Computed values

- 4H-SiC, gallium replacing silicon complexed with a missing carbon atom, 4H polytype, charge 0, spin 1/2, on the hexagonal site of Si and the quasi-cubic site of C, about Cs symmetry, nucleus: Si with 3 C at 1.87 to 1.91 Å, 3.19 Å from the atom with the most spin, mean of 2 alike: r2SCAN on HSE06 geometries (remark: the isotropic part lacks core polarization) isotropic ²⁹Si hyperfine coupling a -103 MHz, axial ²⁹Si hyperfine coupling b (A∥ = a + 2b) -9.99 MHz
- α-quartz SiO$_2$, carbon replacing silicon complexed with zirconium replacing silicon, charge -1, spin 1/2, about C1 symmetry, nucleus: Si with 4 O at 1.61 to 1.63 Å, 2.57 Å from the atom with the most spin: HSE06 hybrid DFT (remark: a lower, rearranged state exists; the isotropic part lacks core polarization) isotropic ²⁹Si hyperfine coupling a -6.99 MHz, axial ²⁹Si hyperfine coupling b (A∥ = a + 2b) -1.38 MHz
- diamond cubic Si in Fd-3m, no. 227, sulfur on a lattice site complexed with interstitial hydrogen, charge 0, spin 1/2, about C3v symmetry, nucleus: Si with 4 Si at 2.35 to 2.36 Å, 5.88 Å from the atom with the most spin, mean of 3 alike: r2SCAN on HSE06 geometries (remark: the cell is far too small for this state; the isotropic part lacks core polarization) isotropic ²⁹Si hyperfine coupling a -17.5 MHz, axial ²⁹Si hyperfine coupling b (A∥ = a + 2b) -0.38 MHz
- HfSiO4 in I41/amd, B on Si's site next to B on Si's site, charge -1, spin 1/2, about C1 symmetry, nucleus: Si with 4 O at 1.62 to 1.63 Å, 3.21 Å from the atom with the most spin: PBEsol on HSE06 geometries (remark: this charge is never the stable one; the isotropic part lacks core polarization) isotropic ²⁹Si hyperfine coupling a 1.57 MHz, axial ²⁹Si hyperfine coupling b (A∥ = a + 2b) -0.24 MHz
- w-AlN, silicon replacing aluminum complexed with titanium replacing aluminum, charge -1, spin 3/2, about C1 symmetry, nucleus: Si with 4 N at 1.68 to 1.79 Å, part of the defect, 3.21 Å from the atom with the most spin: DD-PBE0 on HSE06 geometries (remark: the isotropic part lacks core polarization) isotropic ²⁹Si hyperfine coupling a -31.0 MHz, axial ²⁹Si hyperfine coupling b (A∥ = a + 2b) -0.79 MHz
- hafnium zirconium oxide (HfZrO$_4$) in Pc, no. 7, lanthanum replacing hafnium complexed with silicon replacing hafnium, polar orthorhombic phase, Hf and Zr in alternate (001) planes, charge 0, spin 1/2, about C1 symmetry, nucleus: Si with 4 O at 1.66 to 1.69 Å, part of the defect, 3.0 Å from the atom with the most spin: PBEsol on HSE06 geometries (remark: a lower, rearranged state exists; the isotropic part lacks core polarization) isotropic ²⁹Si hyperfine coupling a 11.6 MHz, axial ²⁹Si hyperfine coupling b (A∥ = a + 2b) -0.47 MHz
- sinoite (Si$_2$N$_2$O), nickel replacing silicon, charge -2, spin 1, about C1 symmetry, nucleus: Si with 1 O at 1.64 Å and 3 N at 1.65 to 1.76 Å, 3.16 Å from the atom with the most spin: PBEsol on HSE06 geometries (remark: the isotropic part lacks core polarization) isotropic ²⁹Si hyperfine coupling a 2.71 MHz, axial ²⁹Si hyperfine coupling b (A∥ = a + 2b) 0.41 MHz
- zircon (ZrSiO$_4$), phosphorus replacing silicon, charge 0, spin 1/2, about Cs symmetry, nucleus: Si with 4 O at 1.61 to 1.63 Å, 3.67 Å from the atom with the most spin, mean of 2 alike: PBEsol on HSE06 geometries (remark: this charge is never the stable one; not a gapped ground state in this method; the isotropic part lacks core polarization) isotropic ²⁹Si hyperfine coupling a -0.26 MHz, axial ²⁹Si hyperfine coupling b (A∥ = a + 2b) -0.53 MHz
- zinc-blende SiGe in F-43m, no. 216, phosphorus replacing germanium complexed with antimony replacing silicon, an ordered alloy, charge +1, spin 1/2, about C3v symmetry, nucleus: Si with 4 Ge at 2.40 Å, 10.25 Å from the atom with the most spin, mean of 3 alike: DD-PBE0 on HSE06 geometries (remark: the isotropic part lacks core polarization) isotropic ²⁹Si hyperfine coupling a -7.47 MHz, axial ²⁹Si hyperfine coupling b (A∥ = a + 2b) -0.70 MHz
- beta-Si$_3$N$_4$ in P6$_3$/m, no. 176, osmium replacing silicon, charge -1, spin 1/2, about Cs symmetry, nucleus: Si with 4 N at 1.68 to 1.76 Å, 2.97 Å from the atom with the most spin, mean of 2 alike: PBEsol on HSE06 geometries (remark: the isotropic part lacks core polarization) isotropic ²⁹Si hyperfine coupling a -25.4 MHz, axial ²⁹Si hyperfine coupling b (A∥ = a + 2b) -1.18 MHz
- monoclinic HfO$_2$, silicon replacing hafnium complexed with titanium replacing hafnium, charge -1, spin 1/2, about C1 symmetry, nucleus: Si with 4 O at 1.65 to 1.73 Å and 1 Ti at 2.83 Å, part of the defect, 2.83 Å from the atom with the most spin: HSE06 hybrid DFT (remark: the isotropic part lacks core polarization) isotropic ²⁹Si hyperfine coupling a -6.61 MHz, axial ²⁹Si hyperfine coupling b (A∥ = a + 2b) -0.62 MHz
- hexagonal BN, beryllium replacing boron complexed with silicon replacing boron, at the measured lattice, charge -1, spin 1/2, about C1 symmetry, nucleus: Si with 3 N at 1.66 to 1.70 Å, part of the defect and with the most spin: PBEsol on HSE06 geometries (remark: this charge is never the stable one; the isotropic part lacks core polarization) isotropic ²⁹Si hyperfine coupling a -642 MHz, axial ²⁹Si hyperfine coupling b (A∥ = a + 2b) -53.2 MHz